Calculated properties

| formula | system | theory | result |
|---|---|---|---|
| gaseous In(hfac) | name: (hexafluoroacetylacetonato)indium | ωB97M-V without VV10//ωB97X-D3(BJ) | μ 2.17 D |
| gaseous GeH3(iPr) | name: isopropylgermane | ωB97M-V without VV10//ωB97X-D3(BJ) | μ 0.86 D |
| gaseous Al(CH3CH)(C2H5)2 | - | ωB97X-D3(BJ) | dipole moment μ 0.62 D |
| gaseous AlMe2(OMe) | - | PBE0-D3(BJ) | electric dipole moment 0.92 D; HOMO eigenvalue -7.52 eV; calculated E_LUMO − E_HOMO 7.09 eV; vibrational zero-point energy 296.3 kJ mol⁻¹; standard entropy S° at 298 K 391 J/(mol K); harmonic frequency of the strongest IR band 1227 cm-1 |
| gaseous Mo(NtBu)Cl2 | name: (tert-butylimido)dichloromolybdenum | ωB97M-V without VV10//ωB97X-D3(BJ) | μ 4.27 D |
| gaseous SiH2FI | name: fluoroiodosilane | ωB97M-V without VV10//ωB97X-D3(BJ) | μ 1.22 D |
| gaseous SnCl3(NHEt) | - | PBE0-D3(BJ) | electric dipole moment 3.12 D; HOMO eigenvalue -7.69 eV; calculated E_LUMO − E_HOMO 5.40 eV; vibrational zero-point energy 226.4 kJ mol⁻¹; standard entropy S° at 298 K 444 J/(mol K); harmonic frequency of the strongest IR band 388 cm-1 |
| gaseous [Rh(CO)4]2 | - | PBE0-D3(BJ) | electric dipole moment 0.00 D; HOMO eigenvalue -6.53 eV; calculated E_LUMO − E_HOMO 4.27 eV; vibrational zero-point energy 172.0 kJ mol⁻¹; standard entropy S° at 298 K 634 J/(mol K); harmonic frequency of the strongest IR band 2138 cm-1 |
| gaseous CF3C(O)CCOH | - | PBE0-D3(BJ) | dipole moment μ 4.83 D; energy of the highest occupied molecular orbital (HOMO) -8.46 eV; calculated frontier orbital energy gap 6.30 eV; E_ZPE 127.2 kJ mol⁻¹; standard entropy S° at 298 K 383 J/(mol K) |
| He–N pair (neutral atoms, isolated) | lowest electronic state found, positive if the N end is positive | scalar-relativistic r²SCAN | electric dipole moment μ(r = 2 Å) -0.17 D; electric dipole moment μ(r = 2.2 Å) -0.10 D; electric dipole moment μ(r = 2.4 Å) -0.06 D; electric dipole moment μ(r = 2.6 Å) -0.03 D |
| Zn–Pt pair (neutral atoms, isolated) | lowest electronic state found, positive if the Pt end is positive | scalar-relativistic r²SCAN | electric dipole moment μ(r = 0.8 Å) 1.24 D; electric dipole moment μ(r = 0.9 Å) 1.32 D; electric dipole moment μ(r = 1 Å) 1.32 D; electric dipole moment μ(r = 1.1 Å) 1.27 D; electric dipole moment μ(r = 1.2 Å) 0.98 D; electric dipole moment μ(r = 1.3 Å) 0.41 D |
| gaseous GeH2(NMe2)2 | - | PBE0-D3(BJ) | electric dipole moment 0.09 D; HOMO eigenvalue -6.07 eV; calculated E_LUMO − E_HOMO 5.85 eV; vibrational zero-point energy 472.4 kJ mol⁻¹; standard entropy S° at 298 K 421 J/(mol K); harmonic frequency of the strongest IR band 2957 cm-1 |
| gaseous SiH3F | name: fluorosilane | ωB97M-V without VV10//ωB97X-D3(BJ) | μ 1.30 D; isotropic static electronic polarizability 4.18 Å3 |
| gaseous Zn(iBu)Cl | - | PBE0-D3(BJ) | electric dipole moment 3.10 D; HOMO eigenvalue -7.95 eV; calculated E_LUMO − E_HOMO 7.38 eV; vibrational zero-point energy 321.4 kJ mol⁻¹; standard entropy S° at 298 K 383 J/(mol K); harmonic frequency of the strongest IR band 3095 cm-1 |
| Br–Y pair (neutral atoms, isolated) | lowest electronic state found, positive if the Y end is positive | scalar-relativistic r²SCAN | electric dipole moment μ(r = 0.7 Å) 1.55 D; electric dipole moment μ(r = 0.8 Å) 1.51 D; electric dipole moment μ(r = 0.9 Å) 1.32 D; electric dipole moment μ(r = 1 Å) -0.64 D; electric dipole moment μ(r = 1.1 Å) -0.12 D; electric dipole moment μ(r = 1.2 Å) -2.32 D |
| gaseous AlH2(NMe2) | name: (dimethylamido)dihydridoaluminium | ωB97M-V without VV10//ωB97X-D3(BJ) | μ 0.98 D |